Calculated properties

DFT-HSE06 predicts that Mn_Ga-Ca_Ga in hexagonal GaN (charge 0, spin 3/2, about Cs symmetry, nucleus: N with 1 Mn at 1.77 Å, 2 Ga at 1.97 Å and 1 Ca at 2.29 Å, 1.77 Å from the atom with the most spin) has a ¹⁴N principal hyperfine coupling constant (smallest in magnitude) of -1.62 MHz, a ¹⁴N HFC principal value Aii (second largest in magnitude) of -4.53 MHz, a largest-magnitude principal value of the ¹⁴N hyperfine tensor of -8.01 MHz and a core-polarization correction to the ¹⁴N Fermi-contact hyperfine coupling of 2.05 MHz. HSE06 ΔSCF on r2SCAN geometries gives a Zn atom (neighbours O at 1.92, 1.94 and 2.08 Å; H at 1.59 Å; nearest metal Zn at 2.83 Å; 1.59 Å from the defect) at interstitial H (charge -1; as H on metal; nearest metals Zn at 1.6 Å, Zn at 1.8 Å, Ga at 3.1 Å, Ga at 3.1 Å and Zn at 3.3 Å) in amorphous Ga-Zn oxide (Ga:Zn = 1:1) (remark: not checked against measurements; a learned potential made the glass; usually not the lowest form at this charge; without the cell's charged background, about 0.2 eV higher per unit of positive charge) a Zn 2p BE shift vs. mean Zn BE of the defect-free film of -0.18 eV. HSE06-D3(BJ)//r2SCAN+rVV10 predicts that the reaction (O)2Ta(NMe2)3* + H2O → (O)2Ta(NMe2)2(OH)* + HNMe2 (co-reactant's ligand exchange; following O-H* + Ta(NMe2)5 → O-Ta(NMe2)4* + HNMe2 and then O-H* + O-Ta(NMe2)4* → (O)2Ta(NMe2)3* + HNMe2; the grafted Ta is bonded to two O of the surface) on amorphous SiO2 with 4.1 OH per nm² (1.45 nm² cell) (remark: one patch of a glass that a learned potential made) has a calculated gap between the highest occupied and lowest unoccupied levels of the unreacted thin slab (surface states included) of 4.80 eV, an E_HOMO (slab, vs. vacuum, before reaction) of -6.05 eV, a position of the initial slab's lowest empty electronic state relative to E_vac of -1.24 eV, a calculated transition-state bandgap of the thin slab with surface states included of 4.60 eV, a calculated electronic gap of the thin slab model with its surface states following the reaction and release of any volatile product of 4.81 eV and a highest occupied orbital energy E_HOMO of the reacted slab (vacuum level at zero, any gaseous product desorbed) of -6.44 eV. RPBE//rev-vdW-DF2 gives an adsorbed layer of CH3 on Al-terminated NiAl(100) (cell cross-section 1.0 nm^2) (remark: not checked against measurements; a forced packing, past saturation) a ΔE_ads per adsorbate (mean, 12.1 nm^-2, negative = exothermic) of -1.17 eV. DFT-r2SCAN predicts that an O atom (bonded to 3 Ga; 2.71 Å from the defect) at interstitial H (charge +1; as a hydroxyl; nearest metals Ga at 2.4 Å, Ga at 2.4 Å, Ga at 2.8 Å, Ga at 3.0 Å and Ga at 3.3 Å) in Ga2O3 in the amorphous state (remark: not checked against measurements; a learned potential made the glass; without the cell's charged background, about 0.2 eV higher per unit of positive charge; with the core hole its sign may differ) has an initial-state oxygen 1s core-electron binding energy minus its mean value in the film without defects of -0.17 eV and a defect-induced initial-state shift in the O 1s binding energy of the same atom of 0.10 eV. transition-state theory on RPBE//r2SCAN+rVV10 predicts that the etch step (*Si)SiBr3 + HBr(g) → *SiH + SiBr4(g) (HBr breaking the last Si-Si back bond; once the site has reacted with 2 HBr) on Si(111), with one H on each top Si atom (1.15 nm² cell) (remark: r2SCAN+rVV10 missed its lab check on barriers; this method's largest rise lies between other states) has a decadic logarithm of the barrier-crossing frequency per vacant site in s⁻¹ from the gas at 1 Torr and 25 °C of -9.6, a decadic logarithm of the barrier-crossing frequency per vacant site in s⁻¹ from the gas at 1 Torr and 250 °C of -4.0 and a decadic logarithm of the barrier-crossing frequency per vacant site in s⁻¹ from the gas at 1 Torr and 600 °C of -0.9. r2SCAN ΔSCF on r2SCAN+rVV10 geometries gives a surface Si atom (bonded to 3 N, and to F of the adsorbate; 2.1 Å below the adsorbate-free surface's top heavy atom) beside reacted WF6 (split into F5W (on N) and F (on Si)) on a-Si3N4 whose surface holds 4.3 F and 4.3 NH per nm² (surface coverage 0.86 nm⁻²) (remark: its lab check passed, but had no case like this; one small patch, and a learned potential made the glass; the surface is metastable, as it has a lower form; other products may be lower) a BE(Si 2p3/2) relative to E_vac of the surface prior to adsorption (single-line experimental calibration) of 107.23 eV, a Si 2p3/2 chemical shift referenced to the substrate's own Si 2p3/2 line of 0.22 eV, a Si 2p3/2 XPS shift due to initial-state effects, measured from the substrate's own peak of -0.11 eV and a final-state term of ΔEB(Si 2p3/2) relative to the substrate peak of 0.33 eV. optB88-vdW//rev-vdW-DF2 gives Si2H6* decomposition to 2 SiH3* on the acetylacetonate-covered Ru(0001) surface (2.5 ligands/nm²) (1.59 nm² cell, acac: acetylacetonate) (remark: the same calculation in rev-vdW-DF2 missed its lab check on clean surfaces' barriers; any barrier to entering the layer is left out) an Ea,app (from the gas-phase reactant) of -3.51 eV. ωB97M-V/SMD//B3LYP-D4 gives the aqueous oxidation of the Si-Ge bond of SiH(GeH3)(OH)-GeH3 (a cluster model of SiGe) by H2O2 with HCl (3 further explicit waters, etchant at 1 mol/L, its parts already together, multistep oxidation) (remark: this method missed its lab check; ωB97M-V's barriers for Ge and SiGe are far above those from measured etch rates) a gas-phase electronic energy component of the Gibbs free energy of activation at 25 °C of 63.5 kJ mol⁻¹, a continuum solvation component of the Gibbs free energy barrier at 25 °C of -26.5 kJ mol⁻¹, a ZPE part of the Gibbs barrier (25 °C) of 1.2 kJ mol⁻¹, a thermal enthalpy component of the free energy barrier at 25 °C of -0.1 kJ mol⁻¹ and an entropy term (-TΔS) of the free energy barrier at 25 °C of 55.1 kJ mol⁻¹. HSE06 on r2SCAN geometries gives an O atom (of a hydroxyl; neighbours Zn at 2.03 Å (which has 4 O), Zn at 2.12 Å (5 O), In at 2.37 Å (5 O); H at 0.968 Å; 0.97 Å from the defect) at interstitial H (charge -1; as a hydroxyl; nearest metals Zn at 2.5 Å, Zn at 2.6 Å, In at 2.8 Å, Ga at 2.9 Å and Zn at 3.1 Å) in low-density amorphous InGaZnO4 (5.24 g/cm³) (remark: such values missed their lab check; a learned potential made the glass; the structure isn't a minimum in HSE06; metals trap two of the electrons, and in HSE06 such forms are almost never as stable as charge +1) a NQCC C_Q for ¹⁷O of -6.34 MHz and an electric field gradient asymmetry parameter of 0.68. ωB97M-V//ωB97X-D3(BJ) gives the reactant-side complex (gas-phase protolysis, Mo(OH)3Cl + H2O → Mo(OH)4 + HCl) (spin triplet) (remark: not checked against measurements) an enthalpy relative to the separated reactants at 298 K of -56.6 kJ mol⁻¹. DFT-HSE06 predicts that Pt on Mo's site in 3R-MoS2 in R3m (with the pure elements as reservoirs) (remark: a hybrid suits this metal reservoir poorly; not checked against measurements) has a ΔHf (EF = E_VBM + Eg/2) of 4.86 eV, a stable charge state q at midgap EF of -1 e, a ΔEf(q = 0) with the Fermi energy at the VBM of 4.98 eV, a ΔEf(q = -1) with the Fermi energy at the VBM of 5.51 eV and a ΔEf(q = -2) with the Fermi energy at the VBM of 6.61 eV. PBEsol on HSE06 geometries predicts that Ga_As-B_Ga in cubic GaAs (charge +1, spin 1/2, about Cs symmetry, nucleus: Ga with 4 As at 2.45 to 2.47 Å, 6.24 Å from the atom with the most spin, mean of 2 alike) (remark: probably depends on the cell's size; the isotropic part lacks core polarization) has an isotropic hyperfine parameter a(⁶⁹Ga) of 16.7 MHz and an axial hyperfine coupling constant b of ⁶⁹Ga (with A∥ = a + 2b) of 5.64 MHz. DFT-r2SCAN predicts that Ta solute in the Σ19 (331)/[1-10] symmetrical tilt grain boundary of fcc Cu (solute on the Cu site 3.5 Å away from the interface plane, boundary area of 1.11 nm² per solute atom) (remark: this method missed its lab check) has a segregation energy relative to a substitutional site in bulk Cu (negative = favorable segregation) of 0.07 eV. ωB97M-V//r2SCAN+rVV10 gives the ligand transfer F* + AlCl(CH3)2 → Cl* + AlF(CH3)2, which hands Cl to a top La atom (originally bonded to 9 F; already with 1 Cl in place of as many F) on LaF3(0001) (1.33 nm² cell) (remark: r2SCAN+rVV10 missed its lab check on barriers; a higher saddle may lie on the way; a lower path may exist; other bonds change too; the products lie above the transition state; the saddle covers only part of the step; the saddle may be that of another motion) a forward activation barrier starting from the adsorbed reactant of 0.34 eV and a transition state energy with respect to the separated reactants of -1.51 eV. DFT-PBEsol gives magnesium and silicon co-doped Al0.75Sc0.25N, hexagonal BN-like polymorph with planarity enforced, 8.33% and 8.33% of cation sites respectively (fully relaxed Al28Sc12Si4Mg4N48 supercell, one special quasi-random structure) (remark: not checked against measurements) a relative energy with respect to the wurtzite phase of 84.1 meV per formula unit. ωB97M-V/SMD//B3LYP-D4 predicts that the intermediate in the aqueous cleavage of the Ge-Ge bond of Ge(OH)-Ge at a corner of a ten-atom cage cut from germanium and capped with H, as on a (111) face (a cluster model of germanium) by F⁻ (3 further explicit waters, etchant at 1 mol/L, direct path with no adduct; at this point: with the bond broken and a new group on the center) has a Wiberg bond index of the Ge–Ge bond to the leaving group of 0.04, an IAO charge on the central Ge atom of 0.93 e, an IAO partial charge of the leaving germanium atom of -0.35 e and a bond order (Wiberg) of the new Ge–F linkage of 0.53. PBE0-D3(BJ)/SMD//B3LYP-D4 gives the H3O⁺-assisted cleavage of the Si–N bond of Si(OH)3-N(SiH3)2 (a Si3N4 model cluster) by H3PO4 in water (associative mechanism, 3 additional explicit waters, preformed etchant complex at 1 mol/L) (remark: this method missed its lab check; the change with temperature is unreliable; ωB97M-V's Si-N barriers are far below those from measured etch rates) a log10 of the per-bond transition state theory rate in s⁻¹ at 80 °C with 1 M preformed etchant complex of 1.8 and a log10 of the per-bond transition state theory rate in s⁻¹ at 160 °C with 1 M preformed etchant complex of 1.8. PBEsol on r2SCAN geometries gives Ag migration by the vacancy mechanism in VN in P-6m2 (on V's site, paired with a vacancy of V) (remark: not checked against measurements; a structure wasn't relaxed in its final electronic state) an Eb(solute–vacancy), with Eb > 0 for attraction of 0.40 eV. HISS gives substitutional In on the P site near the interface of In0.5Ga0.5As grown pseudomorphically on InP(001) (2.1 Å from the interface 1 plane, in InP, coordinated to 4 In) (remark: one site in one model; the same calculation in HSE06 missed its lab check) a U_eff = E(q+1) + E(q−1) − 2E(q) at q = +1 of 0.32 eV, a U_eff = E(q+1) + E(q−1) − 2E(q) at q = 0 of 0.35 eV and a U_eff = E(q+1) + E(q−1) − 2E(q) at q = -1 of 0.46 eV. HSE06 on r2SCAN geometries gives a Zn atom (bonded to 4 O; 3.92 Å from the defect) at interstitial H (charge +1; as a hydroxyl; nearest metals Zn at 2.4 Å, Zn at 2.4 Å, Zn at 2.5 Å, Zn at 2.6 Å and Zn at 2.8 Å) in amorphous gallium-zinc oxide (1:5 Ga:Zn) (remark: such values missed their lab check; a learned potential made the glass; includes a lasting rearrangement of the glass; the sign means little, as η is near 1) a QCC C_Q for Zn-67 of -18.8 MHz. r2SCAN molecular dynamics gives the recoil ejection of O from the surface of monoclinic HfO2(-111) after chlorination, with terminal and bridging Cl densities of 2.3 and 6.9 per nm² (O atom held by 3 O-Hf bonds to the surface, 2.20 Å below the outermost atom, recoil direction 50° from the outward normal with random open azimuth, 1.31 nm² cell, 0 K) (remark: not checked against measurements; may be off, as the trajectory didn't conserve energy well) an est. post-escape outward K.E. of O (recoil energy 14.02 eV) of 0.21 eV. DFT-r2SCAN predicts that a Re_Y center in monoclinic YAl3N4 in Cm (alloy with ordered site occupancies) (remark: the spin is unsure) has a Re local moment for q = +1 (PAW sphere) of 0.84 Bohr magnetons. LDA on r2SCAN+rVV10 geometries predicts that a t-Hf0.5Zr0.5O2 (101) slab in vacuum (P42/nmc, 6 cation layers) (hkl referred to a 3.6×3.6×5.2 Å cell, Hf/Zr alternating planes, clean surfaces, 2 Lu substituting Hf and 1 O vacancy per 45 Å², dopants in cation layer 2) (remark: the same calculation in r2SCAN+rVV10 missed its lab check; the doped film is only metastable with the dopants in the middle; includes a rearrangement of a face with the dopants in the middle) has a segregation energy of lutetium relative to the middle of the film, negative if favourable of -0.516 eV per Lu. PBE0-D3(BJ)//ωB97X-D3(BJ) predicts that the gas-phase dissociative ionization e⁻ + CoCp(CO)(py) → CoCp(CO) + pyridine⁺ + 2 e⁻ (py: pyridine) (remark: not checked against measurements; a ground state's spin is unsure) has a thermochemical onset at 0 K of 9.57 eV. HSE06 on r2SCAN geometries predicts that an extra Mo atom in amorphous ZrO2 (Fermi level at mid-gap) (remark: not checked against measurements; a learned potential made the glass) has a thermodynamically stable charge state of 4 e. DFT-HSE06 predicts that an As_i center in cubic Mg3CdTe4 in P-43m (ordered structure, atoms exchanged with the bulk elements) (remark: a lower state may be missing; not checked against measurements) has a ΔHf (EF = E_VBM + Eg/2) of 2.56 eV, a stable charge state q at midgap EF of 1 e, a ΔEf(q = +1) with the Fermi energy at the VBM of 1.18 eV and a ΔEf(q = -1) with the Fermi energy at the VBM of 4.03 eV. RPBE//r2SCAN+rVV10 gives the reaction Sc(NMe2)2* + F* + Ga(NMe2)3(g) → Sc(NMe2)3* + GaF(NMe2)2(g) at a top Sc atom (originally bonded to 5 F) on fivefold-coordinated site on ScF3(100) (1.62 nm^2 surface supercell) (remark: not checked against measurements; a state may be metastable; includes a rearrangement of the surface) a reaction energy of the ligand's uptake of 0.92 eV. DD-PBE0 on HSE06 geometries predicts that V_Si-P_Si in 3C-SiC (3C polytype, charge -1, spin 1, about Cs symmetry, nucleus: P with 4 C at 1.70 to 1.85 Å, part of the defect, 3.71 Å from the atom with the most spin) (remark: the isotropic part lacks core polarization) has a ³¹P isotropic hyperfine interaction a_iso of 0.48 MHz and an anisotropic part of the ³¹P hyperfine tensor, (A∥ − a_iso)/2 of 0.55 MHz. r2SCAN+rVV10//rev-vdW-DF2 gives the reaction Ir(CH2CHCH2)(CO)3* → Ir(CH2CHCH)(CO)3* + H* on Ir(111) precovered with 5.6 NH per nm² (1.61 nm² cell) (remark: the same calculation in rev-vdW-DF2 missed its lab check on clean surfaces' barriers; the layer has a lower arrangement that the search missed; the barrier may be far too high, as the path may not begin at the reactant's lowest pose; the layer rearranges into a higher form than its reference, and a lower one may exist; the search may have missed a lower arrangement of the layer; the clean surface was searched harder than the layer) a transition-state destabilisation relative to the clean surface, both energies referenced to the gas (positive = less stable) of 1.22 eV. RPBE ΔSCF on r2SCAN+rVV10 geometries gives a C atom (in C4H10AlO; bonded to H, O and 2 C) of the adsorbed product of the step N-H* + AlMe2(OiPr) → N-AlMe(OiPr)* + CH4 on TiN(111) with a full NH adlayer extending the nitrogen sublattice (surface coverage 1.08 nm⁻²) (remark: not checked against measurements; an idealized termination; the product may have lower forms; the hole is probably overscreened in this small cell) a core-level C 1s binding-energy shift (relative to C bonded to H, O and 2 C in gaseous AlMe2(OiPr), after adding the adsorbate-free surface's work function) of -2.11 eV. rev-vdW-DF2 gives a ZrSSe (Se-Zr-S from the bottom) on PtSe2 bilayer in AbC AbC stacking (stacking order: bottom → top, anions: uppercase, in-plane lattices: strained to match) (remark: not checked against measurements; sensitive to the choice of valence shells) an interlayer gap Δz between the interfacial atomic planes of 2.858 Å.